DFT results

PtNi2 in I41/amd, (001) surface, 5.5 Å film by HSE06 hybrid DFT (remark: doubtful) => spin polarisation in the vicinity of the Fermi level -28.73 %